Simulation summary

RPBE gives a single Mo atom adsorbed on the Co(0001) surface at 1/4 ML S coverage (remark: the added element's arrangement is assumed) a shortest distance to an Co atom at the most stable adsorption site of 2.29 Å, a vertical adatom height in the most favourable adsorption site, referenced to the clean surface's outermost atom of 0.20 Å, a Bader charge at the lowest-energy site of 1.00 e and an unsigned Hirshfeld spin moment of the adatom in its ground-state adsorption site of 0.25 μ_B.